Crystal & System & Theory & Remark & Result \\
\hline
the reaction Al(CH3CH(CH2)CH3)3* → Al(CH3CH(CH2)CH3)2* + CH3CH(CH2)CH3* on Al-terminated θ-CuAl2(001) precovered with 2.7 (Cp) per nm² & 1.83 nm² cell & r²SCAN+rVV10//rev-vdW-DF2 & the same calculation in rev-vdW-DF2 missed its lab check on clean surfaces' barriers; the barrier may be too high, as the path starts above the reactants' lowest state; a lower path, on which other bonds change too, may exist & intrinsic activation energy of the surface step, from the adsorbed reactant 1.66 eV; apparent activation energy relative to the gas-phase reactant 0.32 eV \\
H-transfer step from adsorbed CH$_3$CNH to the Pt(111) surface, CH$_3$CNH* → CH$_2$CNH* + H* & - & rev-vdW-DF2 & this method missed its lab check & intrinsic activation energy of the surface step, from the adsorbed reactant 1.34 eV \\
reaction Al(C$_2$H$_5$)* → Al* + C$_2$H$_5$* on Al-terminated NiAl(100) & - & RPBE//rev-vdW-DF2 & the barrier may be too low, as DFT didn't follow the whole path & intrinsic activation energy of the surface step, from the adsorbed reactant 1.06 eV \\
reaction Ir(CH2CHCHCH2)(Cp)* → Ir(CH2CHCCH2)(Cp)* + H* on Ir(211) precovered with 7.7 NH per nm² & slab area 1.82 × 10⁻¹⁴ cm² per cell & RPBE//rev-vdW-DF2 & the barrier may be too high, as the path starts above the reactants' lowest state; the reactant is unbound in this method, so this means little & intrinsic activation energy of the surface step, from the adsorbed reactant 1.09 eV \\
the reaction SiH2Cl2* → SiH2Cl* + Cl* on Si-terminated NiSi2(111) precovered with 5.2 CH2CHCH2 per nm² & 1.15 nm² cell & r²SCAN+rVV10//rev-vdW-DF2 & the same calculation in rev-vdW-DF2 missed its lab check on clean surfaces' barriers; the surface itself rearranges; the layer has a lower arrangement that the search missed; the layer rearranges into a higher form than its reference, and a lower one may exist; the search may have missed a lower arrangement of the layer; the barrier may be too low, as DFT didn't follow the whole path & intrinsic activation energy of the surface step, from the adsorbed reactant 1.60 eV; activation energy of the reverse reaction from the separately adsorbed products 2.33 eV \\
Al(CH$_3$)$_3$(a) → Al(CH$_3$)$_2$(a) + CH$_3$(a) at the Al-terminated Ni$_2$Al$_3$(10$\bar{1}$1) surface & - & optB88-vdW//rev-vdW-DF2 & the same calculation in rev-vdW-DF2 missed its lab check; the saddle has no imaginary mode on a rigid slab; the top lies below the separated reactants or products & intrinsic activation energy of the surface step, from the adsorbed reactant -0.01 eV; apparent activation energy relative to the gas-phase reactant -1.19 eV \\
reaction Mo(CO)6* → Mo(CO)5* + CO* on Si-terminated tetragonal MoSi2(112) precovered with 3.6 N(CH3)2 per nm² & slab area 1.65 × 10⁻¹⁴ cm² per cell & RPBE//rev-vdW-DF2 & the reactant is unbound in this method, so this means little & intrinsic activation energy of the surface step, from the adsorbed reactant 4.33 eV \\
reaction Ru(C2H5)Cp(CO)2* → Ru(C2H5)(CO)2* + (Cp)* on Ru(10-15) precovered with 1.8 (Cp) per nm² & slab area 1.69 × 10⁻¹⁴ cm² per cell & RPBE//rev-vdW-DF2 & the barrier may be far too high, as the path may not begin at the reactant's lowest pose; DFT didn't follow the whole path & intrinsic activation energy of the surface step, from the adsorbed reactant 2.07 eV; apparent activation energy relative to the gas-phase reactant 1.53 eV \\
splitting of surface-bound CH$_3$CH$_2$I into surface-bound CH$_3$CHI and one H adatom on Mo(110) with C6H5C2H5 preadsorbed at an areal density of 1.7 nm⁻² & 1.75 nm² cell, PhEt: ethylbenzene & RPBE//rev-vdW-DF2 & the barrier may be far too high, as the path may not begin at the reactant's lowest pose; the layer rearranges into a higher form than its reference, and a lower one may exist; the search may have missed a lower arrangement of the layer; the path may rise further; only an estimate, as no saddle converged; further bonds break past the saddle; the top lies below the separated reactants or products & intrinsic activation energy of the surface step, from the adsorbed reactant 0.90 eV \\
splitting of HfH(NH$_2$)F* into HfHF* + NH$_2$* on the mixed hafnium/nitrogen-terminated HfN(100) surface & - & optB88-vdW//rev-vdW-DF2 & the same calculation in rev-vdW-DF2 missed its lab check & intrinsic activation energy of the surface step, from the adsorbed reactant 1.17 eV \\
elementary step COOH* → CO* + OH* over Si/Ti-terminated C54-TiSi$_2$(131) with lattice axes ordered a < b < c & - & optB88-vdW//rev-vdW-DF2 & the same calculation in rev-vdW-DF2 missed its lab check & intrinsic activation energy of the surface step, from the adsorbed reactant 0.43 eV \\
elementary step Rh(CH$_2$CHCH$_2$)(CO)$_2$* → Rh(CO)$_2$* + CH$_2$CHCH$_2$* on RhAl(110) (Al/Rh termination) precovered with 5.9 CH$_3$ per nm² & slab area 1.01 × 10⁻¹⁴ cm² per cell & r²SCAN+rVV10//rev-vdW-DF2 & the same calculation in rev-vdW-DF2 missed its lab check on clean surfaces' barriers; the barrier may be too high, as the path starts above the reactants' lowest state; the layer rearranges into a higher form than its reference, and a lower one may exist; the saddle is mainly another motion than the bond's breaking & intrinsic activation energy of the surface step, from the adsorbed reactant 1.94 eV; apparent activation energy relative to the gas-phase reactant -0.73 eV; transition-state destabilisation relative to the clean surface, both energies referenced to the gas (positive = less stable) 2.09 eV \\